First-principles data

iodine transfer from adsorbed SiIN(C(CH3)(NCH3))(CH3) to the Ni-terminated δ-Ni2Si(100) surface (b < a < c cell) leaving adsorbed SiN(C(CH3)(NCH3))(CH3) was studied in harmonic transition-state theory on RPBE//rev-vdW-DF2 (remark: an adsorbate has partly split), where its log10(k_f/s⁻¹) at 200 °C equals 12.0, its log10(k_f/s⁻¹) at 300 °C equals 12.0 and its log10(k_f/s⁻¹) at 400 °C equals 12.1. Br overlayer of adatoms on Al-terminated Al3Ti(110) (periodic surface cell of 1.4 square nanometres) was studied in r²SCAN+rVV10//rev-vdW-DF2 (remark: not checked against measurements; lies above a mixture of thinner and denser layers in rev-vdW-DF2), where its average formation energy per adsorbate with respect to Br2 gas, 5.7 adsorbates/nm² equals -2.04 eV. Within ωB97M-V//ωB97X-D3(BJ), gaseous SO2Cl2 (name: sulfuryl chloride) is found to have an O 2p character of the vertically ionized orbital of 65 %, a Cl 3p character of the vertically ionized orbital of 34 % and a root-mean-square radius of the orbital emptied on vertical ionisation of 1.9 Å. Ga on B's site in zinc-blende BP [F-43m] (neutral, 1e20 defects/cm³) was studied in PBEsol (partly with r²SCAN force constants) + T-matrix and Boltzmann transport (remark: the same calculation in r2SCAN missed its lab check), where its lattice thermal conductivity (LTC) at T = 200 K equals 267 W/(m·K), its lattice thermal conductivity (LTC) at T = 400 K equals 128 W/(m·K) and its lattice thermal conductivity (LTC) at T = 600 K equals 90.3 W/(m·K). An In atom (bonded to 6 O at 2.12 to 2.59 Å) in amorphous InGaZnO4 (defect-free, quenched sample 7) was studied in r²SCAN with semicore states (remark: such values missed their lab check, which had only other elements; a learned potential made the glass), where its ¹¹⁵In nuclear quadrupole coupling constant (C_Q) equals -210 MHz. The etch step (*O)2(*S)SiF + H2O(g) → (*O)2SiF(OH) + *SH (H2O breaking the Si-S back bond; S in place of one of the site's O neighbours) on hydroxylated α-cristobalite SiO2(101) (4.9 OH/nm², single silanols) (lateral cell size: 1.63 nm²) was studied in HSE06-D3(BJ)//r²SCAN+rVV10 with a ωB97M-V cluster correction (remark: not checked against measurements), where its energy of adsorption before reaction (negative = favourable) equals -0.59 eV and its relative energy of the product (separated reactants = 0) equals 0.31 eV. the [Ga(C2H7NO)(C2H8NO)(OH)(H2O)2]3+ cation in aqueous media (octahedral, singlet, ligand bound by 2 alcohol OH and 1 amine N, protonated at amine N and coordinated alcohol O ×2; ligand, in any protonation state: ethanolamine) was studied in ωB97M-V/SMD//B3LYP-D4 with no outer waters, where its Wiberg bond order between gallium and the ligand's amine nitrogen equals 0.46, its Wiberg bond order from Ga to the ligand's alcohol OH equals 0.34, its WBI of the Ga–O(hydroxide) bond equals 0.64, its minimum Ga–water Wiberg bond order equals 0.35 and its max Wiberg BO for Ga–aqua bonds equals 0.37. An O atom (bonded to 2 In and 1 Ga; 3.18 Å from the defect) at an O vacancy (charge +2; the missing O was bonded to 2 In, 1 Ga and 1 Zn; nearest metals Zn at 1.9 Å, In at 2.3 Å, In at 2.5 Å, Ga at 2.5 Å and Ga at 3.6 Å) in amorphous In-Ga-Zn oxide (In:Ga:Zn = 10:1:1) was studied in DFT (r2SCAN) (remark: such values missed their lab check; a learned potential made the glass), where its electric quadrupole coupling constant C_Q of the O-17 nucleus equals 5.28 MHz and its asymmetry parameter η of the electric field gradient tensor equals 0.31. The 14 Ga atoms in amorphous multicomponent oxide with In, Ga and Zn cations in a mole ratio of 3:1:1 (quenched, defect-free, sample ID 2) was studied in LAK on r²SCAN geometries (remark: such values missed their lab check; a learned potential made the glass), where its absolute gallium-71 quadrupolar coupling C_Q averaged over all gallium atoms equals 15.8 MHz, its average magnitude of C_Q(⁷¹Ga) for the 7 Ga atoms bonded to 4 O equals 19.2 MHz and its average magnitude of C_Q(⁷¹Ga) for the 7 Ga atoms bonded to 5 O equals 12.4 MHz. Within ωB97M-V//ωB97X-D3(BJ), gaseous AlMe(NMe2) (name: (dimethylamido)(methyl)aluminium) is found to have a cation relaxation energy (E_relaxed − E_neutral geometry) of -0.93 eV and an E(anion, optimized) − E(anion, neutral geometry) of -0.29 eV. Within DFT (r2SCAN), w-Al0.75Sc0.25N with 6.25% Zr and 2.08% compensating vacancies on the cation sublattice ((0001) layer biaxially strained by -3%, one Al32Sc12Zr3N48 quasirandom cell, no configurational averaging) (remark: not checked against measurements) is found to have a piezoelectrically stiffened longitudinal sound velocity along the c axis of 9.05 km/s. wurtzite GaN with 25% Zn and 25% Zr on the cation sublattice (zero stress, one Ga24Zn12Zr12N48 special quasirandom structure (SQS)) was studied in r²SCAN+rVV10 (remark: the same calculation in HSE06 missed its lab check), where its computed bandgap (counting any defect levels) equals 1.80 eV. the aqueous equilibrium [Zr(OH)4(H2O)2] + HCO3⁻ + H⁺ ⇌ [Zr(CO3)(OH)2(H2O)3] + H2O (ligand, in any protonation state: carbonate) was studied in ωB97M-V/SMD//B3LYP-D4 with 12 explicit outer waters (remark: not checked against measurements, and ωB97M-V/SMD's mean absolute error on binding constants is 1.8 log units), where its log K at 25 °C equals 13.5 and its standard free energy of reaction (ΔG°_r, 25 °C) equals -77.0 kJ/mol. Within r²SCAN+rVV10, SiH4/β-Ga2O3(010) (clean surface) (adsorbed as the whole molecule, 0.73 per square nanometre) (remark: not checked against measurements; partly dissociated, with a bond stretched by over 18%; the surface is metastable, as it has a lower form; at best metastable, as a reacted form is lower in r2SCAN+rVV10) is found to have an adsorption energy, defined as E(adsorbate/surface) − E(surface) − E(free adsorbate) of -1.54 eV. Within ωB97M-V/C-PCM//B3LYP-D4, the aqueous cleavage of the Si-C bond of Si(CH3)2(OH)-CH3 (a cluster model of a low-k organosilicate) by OH⁻ (3 further explicit waters, etchant at 1 mol/L, direct path with no adduct) (remark: this method missed its lab check; B3LYP-D4 and ωB97M-V disagree, so the saddle may be misplaced) is found to have a largest free energy barrier at 25 °C measured from the reactants or any preceding minimum of 147.9 kJ/mol and a log10(k_Eyring/s⁻¹) per bond at 25 °C with 1 mol/L etchant of -13.1. Within r²SCAN+rVV10, ZrO2 in the monoclinic P21/c structure, cation sublattice 12.5% occupied by V and 3.12% vacant to compensate the dopant charge (zero stress, one Zr27V4O64 special quasirandom structure (SQS)) (remark: not checked against measurements) is found to have a shortest cell edge in the pseudocubic setting of 5.098 Å, a median of the three pseudocubic lattice parameters of 5.145 Å and a longest cell edge in the pseudocubic setting of 5.355 Å. H on O's site in a stack of monoclinic HfO2(010) between TiN(001) electrodes with 3.7 more O per nm² (2.0 Å from the electrode's outer plane at interface 1, at a site bonded to 2 Hf + 1 Ti, 9.4×10¹³ per cm²) was studied in hybrid DFT (HSE06) (remark: one site in one model; not checked against measurements), where its defect formation energy, E_F set by the metal electrode, μ from the total energies of the H2 and O2 molecules equals 4.53 eV. Within CCSD(T)//ωB97X-D3(BJ), the gas-phase dissociation BF2(NH2) → BF2 + NH2 (remark: not checked against measurements) is found to have a bond dissociation energy D_0 of 5.81 eV. Within DFT (r2SCAN), an O atom (bonded to 2 In and 2 Zn; 2.96 Å from the defect) at interstitial H (charge -1; as a hydroxyl; nearest metals Zn at 2.6 Å, In at 2.8 Å, In at 2.9 Å, In at 3.1 Å and In at 3.1 Å) in amorphous multicomponent oxide with In, Ga and Zn cations in a mole ratio of 5:1:3 (remark: not checked against measurements; a learned potential made the glass; metals trap two of the electrons, and in HSE06 such forms are almost never as stable as charge +1; includes a lasting rearrangement of the glass; without the cell's charged background, about 0.2 eV higher per unit of positive charge; with the core hole its sign may differ) is found to have an O 1s BE shift (initial state only) vs. mean O BE of the defect-free film of 0.03 eV and an O 1s binding energy shift in the initial-state approximation, relative to the same atom without the defect of -0.19 eV. The reaction Si-H + H2 → Si-H + H2 of one molecule with one Si-H bond in H12Si108 model of a-Si:H with 10% H (at one 1.5 Å bond picked for a low transition state, with the attacked Si bonded to 1 H and 3 Si, and the leaving H to 1 Si, in the product) was studied in r²SCAN+rVV10 (remark: a learned potential made the glass), where its d(Si–H) between the attacked atom and the attacking atom from the molecule equals 1.50 Å. Within HSE06 on r²SCAN+rVV10 geometries, cubic rocksalt (B1) Ga0.75Sc0.25N with 4.17% gadolinium substitution on the cation sublattice (zero stress, one Ga34Sc12Gd2N48 special quasirandom structure (SQS)) (remark: not checked against measurements; 4f levels left out) is found to have a highest occupied level relative to that of the wurtzite phase, aligned at the anions of 0.62 eV and a conduction band minimum relative to that of the wurtzite phase, anion-aligned of -0.47 eV. the argon–lutetium neutral-atom pair in isolation (best candidate found for the electronic ground state) was studied in scalar-relativistic r²SCAN, where its E_HOMO at R = 3.5 Å equals -2.56 eV. a parallel bilayer of H-MoTe2 in AbA AbA stacking (under a vertical pressure of 1 GPa, sites lettered from the bottom, anions in capitals) was studied in r²SCAN+rVV10 (remark: not checked against measurements), where its GSFE (enthalpy) w.r.t. AbA BcB stacking equals 128.69 meV per unit cell and its spacing of the atomic planes bounding the van der Waals gap equals 4.077 Å. Within transition-state theory on r²SCAN+rVV10, the reaction HfCl4 → HfCl3* + Cl* at a full inhibitor layer of 1-hexyne (bound by BuCCH → C6H9* + ½ H2; 6.3 per nm²), less one molecule per cell, on bare Ru(0001) surface (surface cell area 1.57 nm², p = 10 Pa) (remark: not checked against measurements; from a constrained structure, not a true saddle; the product can fall back, so it assumes a further step that takes 1 s; the top may be a constrained point on the way into the layer; with estimated vibrations) is found to have a log10 of the site-normalized net reaction rate in s⁻¹ at 150 °C, with competing channels neglected of -22.7, a log10 of the site-normalized net reaction rate in s⁻¹ at 250 °C, with competing channels neglected of -20.9 and a log10 of the site-normalized net reaction rate in s⁻¹ at 350 °C, with competing channels neglected of -19.6.